## Sc2GaAlO6 in R3, neutral Sc vacancy (site 2 of 2), 40-atom cell, from the pure elements
PBEsol results
defect formation energy: 12.79 eV

## ordered Ge1.5Si1.5N4 in Pm, neutral missing N atom (site 4 of 8), 28-atom cell, from the pure elements
SevenNet-0 (machine-learned potential) results
defect formation energy: 1.97 eV

## Ni2Al5 in P63/mmc, neutral N interstitial, 28-atom cell, Ni-rich
SevenNet-l3i5 (machine-learned potential) results
defect formation energy: -0.67 eV

## InGaAl2O6 in R3, neutral In vacancy, 40-atom cell, from the pure elements
r2SCAN results
remark: doubtful: it includes the strain energy of another functional's geometry
defect formation energy: 8.51 eV

## TaMoS2Se2 in R3m, neutral Ta on the Mo site, 24-atom cell, from the pure elements
PBE+D3(BJ) results
defect formation energy: -0.54 eV

## LiSb in P4/mmm, neutral H interstitial, 32-atom cell, Li-rich
PBEsol results
remark: doubtful
defect formation energy: 0.71 eV

## Cu, neutral H interstitial, 27-atom cell, from the pure elements
AM05 results
remark: doubtful: it includes the strain energy of another functional's geometry
defect formation energy: 0.38 eV

## Ti3VO8 in Pm, neutral missing O atom (site 6 of 8), 24-atom cell, from the pure elements
LDA results
remark: doubtful: it includes the strain energy of another functional's geometry
defect formation energy: 6.22 eV

## ordered In0.75Al0.25P in P-4m2, neutral O interstitial, 32-atom cell, from the pure elements
PBE results
defect formation energy: -2.10 eV

## Co2GeSi in P21, neutral Co-on-Si antisite (next to 7 Co, 3 Ge and 3 Si), 32-atom cell, from the pure elements
PBEsol results
defect formation energy: 2.14 eV

## ordered Ge0.25Si0.75 in P3m1, neutral Ge on the Si site (next to 1 Ge and 3 Si), under -1.5% of biaxial strain in the (0001) plane, 36-atom cell, Si-rich
r2SCAN results
remark: doubtful: it includes the strain energy of another functional's geometry
defect formation energy: -0.10 eV

## PbSi4C5 in R3m, neutral Pb interstitial, 30-atom cell, from the pure elements
PBE+D3 results
remark: doubtful: it includes the strain energy of another functional's geometry
defect formation energy: 9.72 eV

## Li4GeO4 in Cmcm, neutral missing Ge atom, 36-atom cell, from the pure elements
PBE results
remark: doubtful: it includes the strain energy of another functional's geometry
defect formation energy: 11.85 eV

## KZnBi in P4/nmm, neutral Zn vacancy, 24-atom cell, from the pure elements
r2SCAN results
remark: doubtful
defect formation energy: 0.69 eV

## scheelite HfGeO4, neutral missing Hf atom, 24-atom cell, from the pure elements
PBE results
defect formation energy: 16.80 eV

## MgCd2Zn3O6 in P3m1, neutral Mg on the Zn site (site 2 of 3), 36-atom cell, from the pure elements
PBE+D4 results
remark: doubtful: it includes the strain energy of another functional's geometry
defect formation energy: -2.59 eV

## PtCu5 in Cmmm, neutral Pt on the Cu site (site 3 of 3), 36-atom cell, Pt-rich
PBEsol results
defect formation energy: -0.23 eV

## ordered ZnSe0.5S0.5 in P-4m2, neutral S on the Se site, 32-atom cell, from the pure elements
PET-MAD-S 1.6 (machine-learned potential) results
defect formation energy: -0.31 eV

## Bi2In2As3Br3, neutral missing Br atom (site 3 of 3) in a sheet, 20-atom cell, from the pure elements
r2SCAN results
remark: doubtful: it includes the strain energy of another functional's geometry
defect formation energy: 1.68 eV

## Sn2Si4C5Ge in P3m1, neutral missing Sn atom (site 2 of 2), 36-atom cell, from the pure elements
LDA results
remark: doubtful: it includes the strain energy of another functional's geometry
defect formation energy: 4.17 eV

## TaWS2Se2 in P-6m2, neutral Se interstitial, 24-atom cell, from the pure elements
LDA results
remark: doubtful: it includes the strain energy of another functional's geometry
defect formation energy: 2.06 eV

## NbO in Pm-3m, neutral missing Nb atom, 24-atom cell, O-rich
PBEsol results
defect formation energy: -2.35 eV

## GeSi2N4 in Pm, neutral missing N atom (site 6 of 8), 28-atom cell, from the pure elements
PBE results
remark: doubtful: it includes the strain energy of another functional's geometry
defect formation energy: 5.47 eV

## Sn3SSe5 in P3m1, neutral S vacancy, 36-atom cell, from the pure elements
PBE+D3(BJ) results
defect formation energy: 1.57 eV